Simulation summary

BeAg2GeS4 (space group I-4, tetragonal) | a photodiode's simulation (drift-diffusion, with HSE06's gap and carriers and r2SCAN's spectrum) (remark: for evenly absorbed light, since the calculation absorbs none) | photodiode cut-off frequency: 6.74 GHz | saturation photocurrent per unit area: 2376.5 A/cm²
K2WSe4 (potassium tetraselenotungstate) (space group Pnma, orthorhombic) | a photodiode's simulation (drift-diffusion, with HSE06's gap and carriers and r2SCAN+rVV10's spectrum) (remark: for evenly absorbed light, since the calculation absorbs none) | photodiode cut-off frequency: 2.52 GHz | saturation photocurrent per unit area: 932.5 A/cm²
18R-tin diselenide (space group R-3m, rhombohedral) | a photodiode's simulation (drift-diffusion, with HSE06's gap and AMSET on r2SCAN's bands) | photodiode cut-off frequency: 3.53 GHz | bandwidth-efficiency product (BEP): 3.53 GHz | saturation photocurrent per unit area: 277.7 A/cm² | QE (λ = 355 nm): 100 %
Bi2Si3O9 (space group P63/m) | a photodiode's simulation (drift-diffusion, with HSE06's gap and AMSET on r2SCAN's bands) | photodiode cut-off frequency: 0.70 GHz | bandwidth-efficiency product (BEP): 0.70 GHz | saturation photocurrent per unit area: 62.4 A/cm² | QE (λ = 193 nm): 100 %
ThSr2O4 (space group Pbam, orthorhombic) | a photodiode's simulation (drift-diffusion, with HSE06's gap and AMSET on r2SCAN's bands) (remark: for evenly absorbed light, since the calculation absorbs none) | photodiode cut-off frequency: 1.39 GHz | saturation photocurrent per unit area: 667.7 A/cm²
2H-LiNbSe2 (space group P63/mmc) | a photodiode's simulation (drift-diffusion, with HSE06's gap and AMSET on r2SCAN's bands) | photodiode cut-off frequency: 6.32 GHz | bandwidth-efficiency product (BEP): 6.32 GHz | saturation photocurrent per unit area: 537.7 A/cm² | QE (λ = 355 nm): 100 %
pyrochlore thulium stannate | a photodiode's simulation (drift-diffusion, with HSE06's gap and AMSET on r2SCAN's bands) | photodiode cut-off frequency: 4.18 GHz | bandwidth-efficiency product (BEP): 4.18 GHz | saturation photocurrent per unit area: 499.5 A/cm² | QE (λ = 193 nm): 100 %
spinel mercury indium sulfide | a photodiode's simulation (drift-diffusion, with HSE06's gap and AMSET on r2SCAN's bands) | photodiode cut-off frequency: 10.51 GHz | bandwidth-efficiency product (BEP): 10.51 GHz | saturation photocurrent per unit area: 661.2 A/cm² | QE (λ = 355 nm): 100 %
icosahedral boron arsenide (B6As) | a photodiode's simulation (drift-diffusion, with HSE06's gap and carriers and r2SCAN+rVV10's spectrum) (remark: for evenly absorbed light, since the calculation absorbs none) | photodiode cut-off frequency: 89.06 GHz | saturation photocurrent per unit area: 55684.9 A/cm²
RbSb2Se4 (space group P-1, triclinic) | a photodiode's simulation (drift-diffusion, with HSE06's gap and AMSET on r2SCAN's bands) (remark: for evenly absorbed light, since the calculation absorbs none) | photodiode cut-off frequency: 0.68 GHz | saturation photocurrent per unit area: 279.2 A/cm²
AlNaP2S6 (space group P-31c, trigonal), wavelength: 213, thickness: 1000, diameter: 30, bias: 2, gap: HSE06, bands: semilocal | a photodiode's simulation (drift-diffusion, with HSE06's gap and AMSET on r2SCAN's bands) | photodiode cut-off frequency: 9.11 GHz | QE (λ = 213 nm): 100 % | bandwidth-efficiency product (BEP): 9.11 GHz | saturation photocurrent per unit area: 704.2 A/cm²
Ba3Si4P6 (space group P21/m, monoclinic) | a photodiode's simulation (drift-diffusion, with HSE06's gap and carriers and r2SCAN+rVV10's spectrum) | photodiode cut-off frequency: 7.19 GHz | bandwidth-efficiency product (BEP): 0.11 GHz | saturation photocurrent per unit area: 5271.2 A/cm²
theta-Al2O3 (space group C2/m) | a photodiode's simulation (drift-diffusion, with HSE06's gap and AMSET on r2SCAN's bands) (remark: for evenly absorbed light, since the calculation absorbs none) | photodiode cut-off frequency: 1.92 GHz | saturation photocurrent per unit area: 413.8 A/cm²
scheelite zirconium germanate | a photodiode's simulation (drift-diffusion, with HSE06's gap and carriers and r2SCAN+rVV10's spectrum) (remark: for evenly absorbed light, since the calculation absorbs none) | photodiode cut-off frequency: 2.27 GHz | saturation photocurrent per unit area: 1276.3 A/cm²
Bi2PbSe4 (space group R-3m, rhombohedral) | a photodiode's simulation (drift-diffusion, with HSE06's gap and AMSET on r2SCAN's bands) | photodiode cut-off frequency: 8.98 GHz | bandwidth-efficiency product (BEP): 8.98 GHz | saturation photocurrent per unit area: 2353.2 A/cm² | QE (λ = 780 nm): 100 %
BaTe3 (barium tritelluride) (space group P-421m, tetragonal), wavelength: 980, thickness: 1500, diameter: 20, bias: 2, gap: HSE06, bands: hse06, hole mobility: 40 | a photodiode's simulation (drift-diffusion from r2SCAN+rVV10 and HSE06, with an input set by hand) (remark: with an input set by hand; for evenly absorbed light, since the calculation absorbs none) | photodiode cut-off frequency: 2.08 GHz | saturation photocurrent per unit area: 683.6 A/cm²